Computed values

Mo growth on Mo(110) by thermal ALD, half-cycle A: Mo(CO)₆, half-cycle B: CH₃CH(CH₃)OH, doses: 10 Pa for 2 s then 100 Pa for 10 s, with 5 s purges by a mean-field microkinetic model on optB88-vdW//rev-vdW-DF2 (worse than guessing on published processes) (remark: this model missed its lab check; the model has no sink for the precursor's carbon, so any that stays limits growth; saturation is unsure, as dense layers rebuild the surface; unlimited, CVD-like growth from an endless supply of gas, with solid C favoured; not yet steady) => net Mo deposition per ALD cycle at 300 °C 4.8 atoms/nm²